r2SCAN+U run on Ni7FeO8 [Fm-3m] finished: largest atomic magnetic moment = 3.42 μ_B, magnetization = 0.16 T, E(lowest non-FM order) − E(FM) = -101 meV per magnetic atom
r²SCAN run on Fe₃GaN (iron gallium nitride) [R3̄m, No. 166] finished: largest atomic magnetic moment = 2.22 μ_B, magnetization = 0.00 T, absolute DOS spin polarization at E_F = 0.0 %, E(lowest non-FM order) − E(FM) = -14 meV per magnetic atom